{"compound": "Sr2ZnO3", "space_group": "Immm, orthorhombic", "method": "MS-PBEl", "formation energy from the elements [eV per atom]": -2.16}
{"compound": "Cs2RbPF6", "space_group": "Fm-3m, cubic", "system": "lattice parameters set to Cs2RbAsF6 values", "method": "LDA", "average ε_∞": 2.527, "directionally averaged long-wavelength refractive index": 1.590, "refractive index difference n_e − n_o": 0.000, "frequency of the lowest Γ-point optical mode (negative values denote imaginary frequencies) [cm⁻¹]": -97.83}
{"compound": "Rb2MgZnF6", "space_group": "Fm-3m, cubic", "method": "WC", "calculated direct band gap [eV]": 5.866}
{"compound": "YAg2GaS4", "space_group": "I-4", "system": "on the lattice of ScAg2GaS4", "method": "HSE06", "calculated E_g [eV]": 2.82}